crystal & space group & case & theory & remark & result \\
\hline
zircon-type hafnium(IV) silicate & - & P–Ti defect pair (P$_\text{Si}$–Ti$_\text{Hf}$), charge -3, spin 1, about C1 symmetry, nucleus: Ti with 7 O at 2.10 to 2.44 Å, part of the defect and with the most spin & HSE06 & transition-metal guests' couplings missed their lab check; much of the isotropic part may be the PAW potential's error; the orbital term is left out, and may be large & isotropic ⁴⁷Ti hyperfine coupling a 41.3 MHz \\
rutile titanium(IV) oxide & - & Tc substitutional on Ti, charge +2, spin 1/2, about C2 symmetry, nucleus: Ti with 6 O at 1.93 to 2.07 Å, 3.63 Å from the atom with the most spin, mean of 4 alike & r2SCAN on HSE06 geometries & hardly checked against measurements for such a metal; in a test radical the isotropic part was over 25% off the all-electron value & isotropic ⁴⁷Ti hyperfine coupling a -3.57 MHz; axial ⁴⁷Ti hyperfine coupling b (A∥ = a + 2b) -0.43 MHz \\
4H-carborundum & P6$_3$mc, #186 & Ti–N defect pair (Ti$_\text{Si}$–N$_\text{i}$), 4H polytype, charge +2, spin 1/2, on the quasi-cubic site of Si, about Cs symmetry, nucleus: Ti with 5 C at 1.96 to 2.79 Å, 1 N at 2.15 Å and 2 Si at 2.64 Å, part of the defect, 2.15 Å from the atom with the most spin & r2SCAN on HSE06 geometries & transition-metal guests' couplings missed their lab check; in a test radical the isotropic part was over 25% off the all-electron value & isotropic ⁴⁷Ti hyperfine coupling a 2.33 MHz; axial ⁴⁷Ti hyperfine coupling b (A∥ = a + 2b) 0.56 MHz \\
beta-trisilicon tetranitride & P6$_3$/m, #176 & Si–Ti defect pair (Si$_\text{N}$–Ti$_\text{Si}$), charge +2, spin 3/2, on the N site with 3 Si at a mean 1.74 Å, about Cs symmetry, nucleus: Ti with 5 N at 2.34 to 2.75 Å and 3 Si at 2.56 to 2.66 Å, part of the defect and with the most spin & DD-PBE0 on HSE06 geometries & transition-metal guests' couplings missed their lab check; the ground state is unsure; much of the isotropic part may be the PAW potential's error; the orbital term is left out, and may be large & isotropic ⁴⁷Ti hyperfine coupling a 17.8 MHz \\
wurtzite aluminium nitride & P6$_3$mc, #186 & Ti–H defect pair (Ti$_\text{Al}$–H$_\text{i}$), charge -1, spin 1/2, about Cs symmetry, nucleus: Ti with 1 H at 1.73 Å and 4 N at 1.99 to 2.13 Å, part of the defect and with the most spin & HSE06 & transition-metal guests' couplings missed their lab check; much of the isotropic part may be the PAW potential's error; the orbital term is left out, and may be large & isotropic ⁴⁷Ti hyperfine coupling a 36.6 MHz \\
MgO & Fm-3m & Ti on Mg's site, charge +1, spin 1/2, about D4h symmetry, nucleus: Ti with 6 O at 2.01 to 2.09 Å, part of the defect and with the most spin & DD-PBE0 on HSE06 geometries & transition-metal guests' couplings missed their lab check; much of the isotropic part may be the PAW potential's error; the orbital term is left out, and may be large & isotropic ⁴⁷Ti hyperfine coupling a 45.1 MHz \\
monoclinic hafnium(IV) oxide & - & Ba–Ti defect pair (Ba$_\text{Hf}$–Ti$_\text{Hf}$), charge -3, spin 1/2, about C1 symmetry, nucleus: Ti with 6 O at 1.83 to 2.24 Å, part of the defect and with the most spin & PBEsol on HSE06 geometries & transition-metal guests' couplings missed their lab check; much of the isotropic part may be the PAW potential's error; the orbital term is left out, and may be large & isotropic ⁴⁷Ti hyperfine coupling a 37.0 MHz \\
tetragonal strontium titanium trioxide & - & Re substitutional on Ti, charge 0, spin 3/2, about C4h symmetry, nucleus: Ti with 6 O at 1.93 to 1.96 Å, 3.92 Å from the atom with the most spin, mean of 6 alike & PBEsol on HSE06 geometries & hardly checked against measurements for such a metal; much of the isotropic part may be the PAW potential's error; some of the distortion may be the host's own; the orbital term is left out, and may be large & isotropic ⁴⁷Ti hyperfine coupling a 1.44 MHz \\